First-principles data

Crystal & Symmetry & Theory & Small-sphere absorption in water over the 400–700 nm range [μm²/μm³] & Small-sphere absorption in water over the 700–1350 nm range [μm²/μm³] \\
\hline
Sr$_{2}$MgCu$_{4}$Sn$_{3}$ & P$\bar{4}$m2 & r²SCAN & 23 & 7.0 \\
Ho$_{3}$Ag$_{4}$Sn$_{4}$ & Immm & r²SCAN & 11 & 5.0 \\